{"compound": "HfZrTiN3", "space_group": "C2/m, No. 12", "system": "-0.5% biaxial strain in the (001) plane", "method": "r2SCAN", "lattice constant a [Å]": 11.94, "lattice constant b [Å]": 3.080, "lattice constant c [Å]": 7.581, "density [g/cm³]": 9.033, "mean distance to the nearest neighbour [Å]": 2.196, "shortest distance from Zr to its first shell of neighbours [Å]": 2.234}